{"formula": "ZrMoSi2C4", "sg": "P3m1", "case": "P3m1 order with 30% unlike pairs", "xc": "DFT (r2SCAN)", "relative energy vs. the P3m1 ordering with 40% heteroatomic pairs [meV/atom]": -46.95}
{"formula": "As1 Ga4 N2 P1", "sg": "P3m1", "case": "P3m1 site ordering, fraction of unlike pairs = 20%", "xc": "optB88-vdW", "remark": "doubtful: it includes the strain energy of another functional's geometry", "relative energy vs. the P3m1 ordering with 40% heteroatomic pairs [meV/atom]": -18.67}
{"formula": "C4 Mo1 Nb1 Si2", "sg": "P3m1", "case": "P3m1 site ordering, fraction of unlike pairs = 30%", "xc": "WC", "remark": "doubtful: it includes the strain energy of another functional's geometry", "relative energy vs. the P3m1 ordering with 40% heteroatomic pairs [meV/atom]": -57.01}